[HSE06 hybrid DFT] O vacancy next to 2 substitutional N on 2 neighboring O sites, near the interface of amorphous HfO2 on amorphous In2O3, 0.0 Å into the amorphous HfO2 from interface 1 (remark: one site in one model; the defect moves or rebonds away from this site; includes a wider rearrangement of the stack; an unsure charge correction; this method missed its lab check): transition level above valence band of amorphous In2O3 (+4/+3) = 1.61 eV